Simulation summary

We ran transition-state theory on rev-vdW-DF2//r²SCAN+rVV10 on the reaction [C4H7O2]* + Ru(EtCp)2 → EtCp* + [C4H7O2]Ru(EtCp)* (Ru(EtCp)2 = bis(ethylcyclopentadienyl)ruthenium) at a full inhibitor layer of butanoic acid (bound by nPrCOOH → C4H7O2* + ½ H2; 6.1 per nm²), less one molecule per cell, on clean (111) facet of Cu (1.48 nm² periodic slab, gas held at 10 Pa) (remark: not checked against measurements; a surface atom is drawn up, over an unknown barrier; from a constrained structure, not a true saddle; the final products' energy is unknown; with estimated vibrations) and found that its base-10 logarithm of the per-site net rate in s⁻¹ at 150 °C, assuming no competing reactions is -64.1, its base-10 logarithm of the per-site net rate in s⁻¹ at 250 °C, assuming no competing reactions is -52.0 and its base-10 logarithm of the per-site net rate in s⁻¹ at 350 °C, assuming no competing reactions is -43.7.
We ran transition-state theory on rev-vdW-DF2//r²SCAN+rVV10 on the reaction [C8H17O3P]H* + Hf(NMe2)4 → [C8H17O3P]Hf(NMe2)3* + HNMe2 (Hf(NMe2)4 = tetrakis(dimethylamido)hafnium) at a full inhibitor layer of octylphosphonic acid (bound by OctPO3H2 + OH* → PC8H17O3* + H* + H2O; 5.0 per nm²) on amorphous HfO$_{2}$ surface with an OH density of 6.7 nm⁻² (1.19 nm² periodic slab, gas held at 10 Pa) (remark: not checked against measurements; from a constrained structure, not a true saddle; one patch of a glass that a learned potential made; the final products' energy is unknown; the reference layer relaxed to a lower form; with estimated vibrations) and found that its base-10 logarithm of the per-site net rate in s⁻¹ at 150 °C, assuming no competing reactions is -94.1, its base-10 logarithm of the per-site net rate in s⁻¹ at 250 °C, assuming no competing reactions is -77.6 and its base-10 logarithm of the per-site net rate in s⁻¹ at 350 °C, assuming no competing reactions is -66.4.
When the reaction O-H* + HfCl4 → O-HfCl3* + HCl at a full inhibitor layer of benzoic acid (bound by PhCOOH + OH* → C7H5O2* + H2O; 3.4 per nm²), less one molecule per cell, on amorphous SiO$_{2}$ surface with an OH density of 4.1 nm⁻² (1.45 nm² periodic slab, gas held at 10 Pa) is calculated with transition-state theory on HSE06-D3(BJ)//r²SCAN+rVV10 (remark: not checked against measurements; one patch of a glass that a learned potential made; the slab has a lower form; with estimated vibrations), the base-10 logarithm of the per-site net rate in s⁻¹ at 150 °C, assuming no competing reactions is -0.5, the base-10 logarithm of the per-site net rate in s⁻¹ at 250 °C, assuming no competing reactions is 2.0 and the base-10 logarithm of the per-site net rate in s⁻¹ at 350 °C, assuming no competing reactions is 2.5.
We ran transition-state theory on r²SCAN+rVV10 on the reaction Hf(NMe2)4 → C8H23HfN4* + H* (by C-H scission; Hf(NMe2)4 = tetrakis(dimethylamido)hafnium) at a full inhibitor layer of 1-octanethiol (bound by OctSH → C8H17S* + ½ H2; 6.1 per nm²), less one molecule per cell, on clean (110) facet of W (1.48 nm² periodic slab, gas held at 10 Pa) (remark: not checked against measurements; from a constrained structure, not a true saddle; the final products' energy is unknown; the inhibitors move aside, over an unknown barrier; with estimated vibrations) and found that its base-10 logarithm of the per-site net rate in s⁻¹ at 150 °C, assuming no competing reactions is -58.5, its base-10 logarithm of the per-site net rate in s⁻¹ at 250 °C, assuming no competing reactions is -48.6 and its base-10 logarithm of the per-site net rate in s⁻¹ at 350 °C, assuming no competing reactions is -41.9.
We ran transition-state theory on optB88-vdW//r²SCAN+rVV10 on the reaction [C2H5S]* + Mo(CO)6 → [C2H5S]Mo(CO)5* + CO at a full inhibitor layer of diethyl sulfide (bound by Et2S → C2H5S* + C2H5*; 2.6 per nm²) on clean (110) facet of Mo (1.54 nm² periodic slab, gas held at 10 Pa) (remark: not checked against measurements; from a constrained structure, not a true saddle; with estimated vibrations) and found that its base-10 logarithm of the per-site net rate in s⁻¹ at 150 °C, assuming no competing reactions is -9.1, its base-10 logarithm of the per-site net rate in s⁻¹ at 250 °C, assuming no competing reactions is -8.1 and its base-10 logarithm of the per-site net rate in s⁻¹ at 350 °C, assuming no competing reactions is -7.3.
We ran transition-state theory on rev-vdW-DF2//r²SCAN+rVV10 on the reaction Ru(tmm)(CO)3 → C7H5O3Ru* + H* (by C-H scission; Ru(tmm)(CO)3 = tricarbonyl(trimethylenemethane)ruthenium) at a full inhibitor layer of 1-hexene (bound by BuCHCH2 → C6H11* + ½ H2; 4.4 per nm²) on clean (0001) facet of Ru (1.57 nm² periodic slab, gas held at 10 Pa) (remark: not checked against measurements; an unconfirmed saddle; assumes that the H is carried off; the inhibitors move aside, over an unknown barrier; with estimated vibrations) and found that its base-10 logarithm of the per-site net rate in s⁻¹ at 150 °C, assuming no competing reactions is -22.5, its base-10 logarithm of the per-site net rate in s⁻¹ at 250 °C, assuming no competing reactions is -18.4 and its base-10 logarithm of the per-site net rate in s⁻¹ at 350 °C, assuming no competing reactions is -15.6.
We ran transition-state theory on r²SCAN+rVV10 on the reaction O-[C6H12BO2]* + MoCl5 → O-MoCl4* + [C6H12BO2]Cl at a full inhibitor layer of pinacolborane (bound by HBpin + H* → BC6H12O2* + H2; 2.7 per nm²), less one molecule per cell, on amorphous Al$_{2}$O$_{3}$ surface with an OH density of 7.2 nm⁻² (1.11 nm² periodic slab, gas held at 10 Pa) (remark: not checked against measurements; an unconfirmed saddle; one patch of a glass that a learned potential made; the slab has a lower form; with estimated vibrations) and found that its base-10 logarithm of the per-site net rate in s⁻¹ at 250 °C, assuming no competing reactions is 1.2, its base-10 logarithm of the per-site net rate in s⁻¹ at 400 °C, assuming no competing reactions is 0.6 and its base-10 logarithm of the per-site net rate in s⁻¹ at 550 °C, assuming no competing reactions is 0.3.
When the reaction [C2H5S2]* + MoCl5 → Cl* + [C2H5S2]MoCl4* at a full inhibitor layer of 1,2-ethanedithiol (bound by ethanedithiol → C2H5S2* + ½ H2; 3.4 per nm²) on clean TiN(100) (1.78 nm² periodic slab, gas held at 10 Pa) is calculated with transition-state theory on rev-vdW-DF2//r²SCAN+rVV10 (remark: not checked against measurements; its electronic state is in doubt; the adsorbed precursor is ionized, so this holds only at about one per cell; the product can fall back, so it assumes a further step that takes 1 s; the reference layer relaxed to a lower form; with estimated vibrations), the base-10 logarithm of the per-site net rate in s⁻¹ at 250 °C, assuming no competing reactions is -2.7, the base-10 logarithm of the per-site net rate in s⁻¹ at 400 °C, assuming no competing reactions is -5.1 and the base-10 logarithm of the per-site net rate in s⁻¹ at 550 °C, assuming no competing reactions is -6.9.
We ran transition-state theory on ωB97M-V//r²SCAN+rVV10 on the reaction O-H* + Ru(EtCp)2 → O-Ru(EtCp)* + EtCpH (Ru(EtCp)2 = bis(ethylcyclopentadienyl)ruthenium) at a full inhibitor layer of aniline (bound by aniline + OH* → C6H6N* + H2O; 3.3 per nm²), less one molecule per cell, on hydroxylated hexagonal La$_{2}$O$_{3}$(0001) (10.0 OH/nm²) (1.20 nm² periodic slab, gas held at 10 Pa) (remark: not checked against measurements; other bonds change too; the slab has a lower form; the surface has many forms, and lower ones may exist; with estimated vibrations) and found that its base-10 logarithm of the per-site net rate in s⁻¹ at 150 °C, assuming no competing reactions is -25.6, its base-10 logarithm of the per-site net rate in s⁻¹ at 250 °C, assuming no competing reactions is -21.0 and its base-10 logarithm of the per-site net rate in s⁻¹ at 350 °C, assuming no competing reactions is -17.9.
We ran transition-state theory on HSE06-D3(BJ)//r²SCAN+rVV10 on the reaction Mo(cht)(CO)2* + H2 → Mo(cht)(CO)(H2)* + CO on amorphous Ta2O5 with 4.7 OH per nm², carrying the product of Mo(cht)(CO)3 → Mo(cht)(CO)2* + CO (1.27 nm² cell, gas at 10 Pa) (remark: not checked against measurements; one patch of a glass that a learned potential made; the ligand could probably leave far faster unaided; the slab has a lower form; with estimated vibrations) and found that its base-10 logarithm of the per-site net rate in s⁻¹ at 150 °C, assuming no competing reactions is -14.2, its base-10 logarithm of the per-site net rate in s⁻¹ at 250 °C, assuming no competing reactions is -10.2, its base-10 logarithm of the per-site net rate in s⁻¹ at 350 °C, assuming no competing reactions is -7.6 and its base-10 logarithm of the per-site net rate in s⁻¹ at 450 °C, assuming no competing reactions is -5.6.
When the reaction MoCl5 → MoCl5* (between the inhibitors) at a full inhibitor layer of butylphosphonic acid (bound by BuPO3H2 → PC4H10O3* + ½ H2; 5.4 per nm²), less one molecule per cell, on bare Co(0001) (1.47 nm² cell, gas at 10 Pa) is calculated with transition-state theory on rev-vdW-DF2//r²SCAN+rVV10 (remark: not checked against measurements; each molecule is taken to wait as the bound ion; from a constrained structure, not a true saddle; the adsorbed precursor is ionized, so this holds only at about one per cell; the inhibitors move aside, over an unknown barrier; the product can fall back, so it assumes a further step that takes 1 s; the top may be a constrained point on the way into the layer; with estimated vibrations), the base-10 logarithm of the per-site net rate in s⁻¹ at 250 °C, assuming no competing reactions is -6.4, the base-10 logarithm of the per-site net rate in s⁻¹ at 400 °C, assuming no competing reactions is -8.1 and the base-10 logarithm of the per-site net rate in s⁻¹ at 550 °C, assuming no competing reactions is -9.2.
We ran transition-state theory on HSE06-D3(BJ)//r²SCAN+rVV10 on the reaction O-H* + Ru(tmm)(CO)3 → O-Ru(CO)3(tmm·H)* (Ru(tmm)(CO)3 = tricarbonyl(trimethylenemethane)ruthenium) at a full inhibitor layer of aniline (bound by aniline + OH* → C6H6N* + H2O; 2.7 per nm²) on Mo native oxide, modeled as a-MoO$_{3}$ with 4.1 OH/nm² (1.46 nm² periodic slab, gas held at 10 Pa) (remark: not checked against measurements; a structure isn't fully relaxed; a surface atom is drawn up, over an unknown barrier; from a constrained structure, not a true saddle; one patch of a glass that a learned potential made; the product can fall back, so it assumes a further step that takes 1 s; with estimated vibrations) and found that its base-10 logarithm of the per-site net rate in s⁻¹ at 150 °C, assuming no competing reactions is -16.1, its base-10 logarithm of the per-site net rate in s⁻¹ at 250 °C, assuming no competing reactions is -15.6 and its base-10 logarithm of the per-site net rate in s⁻¹ at 350 °C, assuming no competing reactions is -15.2.
When the reaction MoO2(acac)* + H2 → MoHO2* + Hacac on amorphous Si3N4 with 4.3 NH2 and 4.3 NH per nm², carrying the product of N-H* + MoO2(acac)2 → N-MoO2(acac)* + Hacac (2.33 nm² periodic slab, gas held at 10 Pa) is calculated with transition-state theory on ωB97M-V//r²SCAN+rVV10 (remark: not checked against measurements; its edge-sharing tetrahedra may be unusually reactive; one patch of a glass that a learned potential made; the precursor's own reaction is doubtful; the reference surface relaxed to a lower form; the slab has a lower form), the base-10 logarithm of the per-site net rate in s⁻¹ at 150 °C, assuming no competing reactions is -15.8, the base-10 logarithm of the per-site net rate in s⁻¹ at 250 °C, assuming no competing reactions is -12.2, the base-10 logarithm of the per-site net rate in s⁻¹ at 350 °C, assuming no competing reactions is -9.8 and the base-10 logarithm of the per-site net rate in s⁻¹ at 450 °C, assuming no competing reactions is -8.1.
We ran transition-state theory on r²SCAN+rVV10 on the reaction MoCl4* + H2 → MoHCl3* + HCl on amorphous WO$_{3}$ with 4.1 OH/nm² (native-oxide model for W) after O-H* + MoCl$_{5}$ → O-MoCl$_{4}$* + HCl (1.46 nm² periodic slab, gas held at 10 Pa) (remark: not checked against measurements; one patch of a glass that a learned potential made; the precursor's own reaction is doubtful) and found that its base-10 logarithm of the per-site net rate in s⁻¹ at 150 °C, assuming no competing reactions is -8.6, its base-10 logarithm of the per-site net rate in s⁻¹ at 250 °C, assuming no competing reactions is -6.4, its base-10 logarithm of the per-site net rate in s⁻¹ at 350 °C, assuming no competing reactions is -4.9 and its base-10 logarithm of the per-site net rate in s⁻¹ at 450 °C, assuming no competing reactions is -3.8.
When the reaction MoO2Br* + H2 → MoHOBr(OH)* on AlN(0001) with every outermost Al atom capped by NH$_{2}$ or NH$_{3}$ in a 3:1 ratio, after MoO$_{2}$Br$_{2}$ reacts at N-H* to give N-MoO$_{2}$Br* and HBr (1.00 nm² periodic slab, gas held at 10 Pa) is calculated with transition-state theory on optB88-vdW//r²SCAN+rVV10 (remark: not checked against measurements; the adsorbed and transition states count from slightly different forms of the surface; the polar slab has an unscreened field; the precursor's own reaction is doubtful; the product can fall back, so it assumes a further step that takes 1 s; the reference surface relaxed to a lower form; with estimated vibrations), the base-10 logarithm of the per-site net rate in s⁻¹ at 150 °C, assuming no competing reactions is -21.2, the base-10 logarithm of the per-site net rate in s⁻¹ at 250 °C, assuming no competing reactions is -19.1, the base-10 logarithm of the per-site net rate in s⁻¹ at 350 °C, assuming no competing reactions is -17.7 and the base-10 logarithm of the per-site net rate in s⁻¹ at 450 °C, assuming no competing reactions is -16.6.
When the reaction O-H* + MoF6 → O-MoF5* + HF (with that O pulled off the surface in the product's settled form) on (0001)-oriented wurtzite ZnO with a hydroxyl-terminated surface carrying 5.6 bridged OH groups/nm² (1.08 nm² periodic slab, gas held at 10 Pa) is calculated with transition-state theory on HSE06-D3(BJ)//r²SCAN+rVV10 (remark: r2SCAN+rVV10 missed its lab check on sticking probabilities; includes a rearrangement of the surface; the polar slab has an unscreened field; the saddle may be that of another motion), the base-10 logarithm of the per-site net rate in s⁻¹ at 150 °C, assuming no competing reactions is 3.7, the base-10 logarithm of the per-site net rate in s⁻¹ at 250 °C, assuming no competing reactions is 4.2, the base-10 logarithm of the per-site net rate in s⁻¹ at 350 °C, assuming no competing reactions is 4.2 and the base-10 logarithm of the per-site net rate in s⁻¹ at 450 °C, assuming no competing reactions is 4.1.